First-principles data

r2SCAN+rVV10 gives MeOH adsorbed on β-Si3N4(0001) with 6.0 Si-H and 6.0 NH per nm² (molecularly adsorbed at 0.67 per nm²) an energy cost of deforming the surface to its adsorbed geometry of 0.17 eV, an adsorbate preparation energy of 0.00 eV, an adsorbate-slab interaction energy, excluding deformation energies of -0.67 eV, an E_c^nl contribution to E_ads of -0.17 eV, a change in zero-point energy upon adsorption of 0.05 eV and a highest harmonic wavenumber of the adsorbate of 3540 cm-1.